Computed values

PBE0-D3(BJ) predicts that the gas-phase reaction RhCp(CO)(SMe2) → RhCp(CO) + Me2S has a Rh-S bond distance to the departing ligand in the reactant complex of 2.266 Å, a total Wiberg-Mayer bond order to the leaving ligand of 0.54, a relaxed force constant (1/compliance constant) of the scissile bond of 161 N/m, a net Bader charge on the leaving group in the reactant of 0.17 e and a bond snapping energy (electronic, unrelaxed fragments) of 189 kJ/mol.